Simulation summary

Compound	System	Theory	Remark	Result
amorphous Ga-Zn mixed oxide with a molar Ga-to-Zn ratio of 2:1	Ga atom (bonded to 4 O; 3.73 Å from the defect) at interstitial H (charge -1; as H on metal; nearest metals Ga at 1.5 Å, Ga at 2.6 Å, Ga at 2.8 Å, Ga at 3.1 Å and Zn at 3.1 Å)	DFT (r2SCAN)	such values missed their lab check; a learned potential made the glass; usually not the lowest form at this charge; includes a lasting rearrangement of the glass	quadrupole interaction constant C_Q of the ⁷¹Ga nucleus 16.0 MHz; quadrupole asymmetry parameter η 0.57
amorphous In-Ga mixed oxide with a molar In-to-Ga ratio of 3:1	Ga atom (bonded to 4 O; 3.73 Å from the defect) at interstitial H (charge -1; as a hydroxyl; nearest metals In at 2.5 Å, Ga at 2.7 Å, In at 2.8 Å, In at 2.8 Å and In at 3.1 Å)	HSE06 on r2SCAN geometries	such values missed their lab check; a learned potential made the glass; metals trap two of the electrons, and in HSE06 such forms are almost never as stable as charge +1	quadrupole interaction constant C_Q of the ⁷¹Ga nucleus -12.6 MHz
amorphous In-Ga mixed oxide with a molar In-to-Ga ratio of 1:2	Ga atom (bonded to 4 O; 3.99 Å from the defect) at interstitial H (charge -1; as a hydroxyl; nearest metals Ga at 2.4 Å, In at 2.6 Å, Ga at 2.7 Å, Ga at 2.8 Å and Ga at 3.1 Å)	LAK on r2SCAN geometries	such values missed their lab check; a learned potential made the glass; metals trap two of the electrons, and in HSE06 such forms are almost never as stable as charge +1; includes a lasting rearrangement of the glass	quadrupole interaction constant C_Q of the ⁷¹Ga nucleus 23.0 MHz
a-InGaZnO (In:Ga:Zn = 1:4:1)	Ga atom (bonded to 5 O; 2.57 Å from the defect) at an O vacancy (charge 0; the missing O was bonded to 1 In, 1 Ga and 1 Zn; nearest metals In at 2.3 Å, Zn at 2.3 Å, Ga at 2.6 Å, Ga at 2.6 Å and Zn at 3.2 Å)	LAK on r2SCAN geometries	such values missed their lab check; a learned potential made the glass; it may ionize in a larger cell; includes a lasting rearrangement of the glass	quadrupole interaction constant C_Q of the ⁷¹Ga nucleus -23.9 MHz
amorphous InGaZnO4 (cooled at 3 K/ps)	Ga atom (bonded to 4 O; 3.13 Å from the defect) at an O vacancy with one H 3.6 Å away (charge -1; as H on metal; the missing O was bonded to 2 In and 1 Zn; the metals nearest to the vacant site are Zn at 1.4 Å, Ga at 1.5 Å, In at 2.4 Å, Zn at 2.9 Å and Zn at 3.5 Å)	DFT (r2SCAN)	such values missed their lab check; a learned potential made the glass; metals trap two of the electrons, and in HSE06 such forms are almost never as stable as charge +1	quadrupole interaction constant C_Q of the ⁷¹Ga nucleus -12.6 MHz; quadrupole asymmetry parameter η 0.53
amorphous Ga-Zn mixed oxide with a molar Ga-to-Zn ratio of 1:1	Ga atom (bonded to 4 O; 2.86 Å from the defect) at an O vacancy holding two H (charge +2; as one H on metal and a hydroxyl; the missing O was bonded to 2 Ga and 1 Zn; nearest metals Ga at 1.8 Å, Zn at 2.2 Å, Ga at 2.9 Å, Zn at 3.1 Å and Ga at 3.2 Å)	LAK on r2SCAN geometries	such values missed their lab check; a learned potential made the glass	quadrupole interaction constant C_Q of the ⁷¹Ga nucleus -25.8 MHz
amorphous In-Ga mixed oxide with a molar In-to-Ga ratio of 1:5	Ga atom (bonded to 4 O; 2.90 Å from the defect) at interstitial H (charge -1; as a hydroxyl; nearest metals Ga at 2.5 Å, In at 2.7 Å, Ga at 2.7 Å, Ga at 2.9 Å and Ga at 2.9 Å)	HSE06 on r2SCAN geometries	such values missed their lab check; a learned potential made the glass; metals trap two of the electrons, and in HSE06 such forms are almost never as stable as charge +1	quadrupole interaction constant C_Q of the ⁷¹Ga nucleus 16.1 MHz
amorphous Ga-Zn mixed oxide with a molar Ga-to-Zn ratio of 5:1	Ga atom (with a share of the trapped electrons; neighbours O at 1.84, 1.89 and 1.92 Å; nearest metal Ga at 2.45 Å; 1.56 Å from the defect) at an O vacancy (charge 0; the missing O was bonded to 2 Ga and 1 Zn; nearest metals Ga at 1.6 Å, Ga at 1.6 Å, Zn at 2.3 Å, Ga at 2.9 Å and Ga at 3.2 Å)	DFT (r2SCAN)	such values missed their lab check; a learned potential made the glass	quadrupole interaction constant C_Q of the ⁷¹Ga nucleus 20.7 MHz; quadrupole asymmetry parameter η 0.49
amorphous In-Ga mixed oxide with a molar In-to-Ga ratio of 1:1	Ga atom (bonded to 4 O; 2.87 Å from the defect) at interstitial H (charge +1; as a hydroxyl; nearest metals In at 2.5 Å, Ga at 2.7 Å, In at 2.7 Å, In at 2.8 Å and Ga at 2.9 Å)	DFT (r2SCAN)	such values missed their lab check; a learned potential made the glass	quadrupole interaction constant C_Q of the ⁷¹Ga nucleus 23.1 MHz; quadrupole asymmetry parameter η 0.27
amorphous Ga2O3	Ga atom (neighbours O at 1.86, 1.87, 1.90, 1.91 and 2.22 Å; nearest metal Ga at 2.86 Å; 3.27 Å from the defect) at an O vacancy (charge +2; the missing O was bonded to 3 Ga; nearest metals Ga at 1.8 Å, Ga at 2.1 Å, Ga at 2.4 Å, Ga at 2.8 Å and Ga at 3.3 Å)	LAK on r2SCAN geometries	such values missed their lab check; a learned potential made the glass; the structure isn't a minimum in HSE06; includes a lasting rearrangement of the glass	quadrupole interaction constant C_Q of the ⁷¹Ga nucleus 15.4 MHz; quadrupole asymmetry parameter η 0.22
a-InGaZnO (In:Ga:Zn = 3:2:1)	Ga atom (bonded to 5 O at 1.83 to 2.22 Å) (the lower in coupling of 2 such), pristine structure from quench run 4	DFT (r2SCAN)	such values missed their lab check; a learned potential made the glass	quadrupole interaction constant C_Q of the ⁷¹Ga nucleus -24.1 MHz; quadrupole asymmetry parameter η 0.83
a-InGaZnO (In:Ga:Zn = 1:3:6)	Ga atom (bonded to 4 O at 1.82 to 1.88 Å), pristine structure from quench run 7	DFT (r2SCAN)	such values missed their lab check; a learned potential made the glass	quadrupole interaction constant C_Q of the ⁷¹Ga nucleus -14.1 MHz; quadrupole asymmetry parameter η 0.33
a-InGaZnO (In:Ga:Zn = 2:3:1)	Ga atom (bonded to 4 O; 3.19 Å from the defect) at interstitial H (charge -1; as H on metal; nearest metals Zn at 1.6 Å, Ga at 1.7 Å, Ga at 3.2 Å, Ga at 3.5 Å and Zn at 3.6 Å)	HSE06 on r2SCAN geometries	such values missed their lab check; a learned potential made the glass; usually not the lowest form at this charge; the sign means little, as η is near 1	quadrupole interaction constant C_Q of the ⁷¹Ga nucleus -27.0 MHz
a-InGaZnO (In:Ga:Zn = 2:1:3)	Ga atom (bonded to 4 O; 3.73 Å from the defect) at an O vacancy (charge +2; the missing O was bonded to 2 In and 1 Zn; nearest metals In at 2.3 Å, In at 2.5 Å, Zn at 2.8 Å, Ga at 2.9 Å and Ga at 3.0 Å)	HSE06 on r2SCAN geometries	such values missed their lab check; a learned potential made the glass	quadrupole interaction constant C_Q of the ⁷¹Ga nucleus -14.2 MHz
amorphous Ga-Zn mixed oxide with a molar Ga-to-Zn ratio of 1:2	Ga atom (bonded to 4 O at 1.84 to 1.87 Å), pristine structure from quench run 4	DFT (r2SCAN)	such values missed their lab check; a learned potential made the glass	quadrupole interaction constant C_Q of the ⁷¹Ga nucleus 10.0 MHz; quadrupole asymmetry parameter η 0.36